Simulation summary

Sc4AlInN6 (C2/m) was studied in PET-OMat-S (machine-learned potential), where its polycrystalline shear wave velocity equals 5.064 km/s and its Debye temperature derived from elastic moduli equals 744.2 K.

Within PBEsol, Rb2O6IBr (R3m, no. 160) is found to have a polycrystalline shear wave velocity of 1.828 km/s and a Debye temperature derived from elastic moduli of 229.8 K.

Within MACE-MPA-0 (machine-learned potential), La3Sc (Pm-3m, no. 221) is found to have a polycrystalline shear wave velocity of 1.857 km/s and a Debye temperature derived from elastic moduli of 189.7 K.

K2SeS2 (Cmc21) was studied in PET-MAD-S 1.6 (machine-learned potential), where its polycrystalline shear wave velocity equals 2.118 km/s and its Debye temperature derived from elastic moduli equals 230.2 K.